DFT results

Mn2SnS4 in Cmmm
functional: r2SCAN shifted to the HSE06 gap
RI (long-wavelength limit): 2.61
high-frequency relative permittivity: 6.79
real refractive index (589 nm): 2.79
birefringence Δn at long wavelengths: 0.058
589 nm birefringence: 0.065
lowest photon energy with direct absorption coefficient α_dir ≥ 1 μm⁻¹: 2.48 eV

VCu2RbS4 in No. 40
functional: r2SCAN shifted to the HSE06 gap
RI (long-wavelength limit): 2.44
high-frequency relative permittivity: 5.94
real refractive index (589 nm): 2.79
birefringence Δn at long wavelengths: 0.149
589 nm birefringence: 0.227
lowest photon energy with direct absorption coefficient α_dir ≥ 1 μm⁻¹: 2.27 eV